First-principles data

(510) CdBe<sub>4</sub>Te<sub>5</sub> surface [#36] / r2SCAN+rVV10 / surface energy 0.45 J/m2
Al7CrO12 [R-3], (10-11) surface / r²SCAN / surface energy 1.87 J/m2
(001) TlInCl<sub>2</sub> surface [#38] / r2SCAN+rVV10 (remark: may be polar) / surface energy 0.28 J/m2
(101) MoCd<sub>7</sub>As<sub>16</sub> surface [#23] / r2SCAN+rVV10 / surface energy 0.57 J/m2
(150) Ta<sub>3</sub>SiC surface [#63] / r²SCAN / surface energy 2.41 J/m2
MnPtGe [P-62m], (0001) surface / r²SCAN / surface energy 1.28 J/m2
(0001) 211 MAX phase Hf<sub>2</sub>AlC surface / r²SCAN / surface energy 2.07 J/m2
(100) Nb<sub>2</sub>CoOsSn<sub>2</sub> surface [#122], without spin polarization / GGA-PBEsol / surface energy 2.03 J/m2